| compound | symmetry | system | functional | remark | relative energy (lowest-energy step site set to zero) [eV] |
|---|---|---|---|---|---|
| Rh | Fm-3m | adsorbed atomic Cl on the (111) surface, unreconstructed, with the B step (close-packed, with a triangular microfacet), on the vicinal (332) surface with terraces 12.3 Å wide, one Cl per 8.0 Å of step, with Cl at the step, bonded to 1 Rh of the step's edge and 1 Rh of the terrace | PBEsol | not checked against measurements; on a coarse k-mesh; may be a saddle | 0.30 |